DFT results

Task: estimate the HSE06 result for a neutral silver-on-aluminum antisite defect (AgAl) in AlAg₂Te₃ (Cc) (36 atoms per supercell).
Answer: density of states within about 0.4 eV of the Fermi level 0.444 states/eV per atom

Task: estimate the r²SCAN+rVV10 result for a neutral fluorine interstitial (Fᵢ) in NiScF₅ (C2/c) (relative to the pure elements, supercell of 28 atoms) (remark: not the ground state; doubtful: it includes the strain energy of another functional's geometry).
Answer: formation energy -0.83 eV

Task: estimate the LDA result for Mo3VSe7Te (Cm).
Answer: calculated band gap 0.00 eV

Task: estimate the r2SCAN result for PdPb₃O₄ (I4/mmm).
Answer: density 10.24 g/cm³, mean distance to the nearest neighbour 2.250 Å, lattice constant a 6.201 Å, lattice constant c 6.682 Å and mean distance from Pb to its 4 nearest neighbours 2.629 Å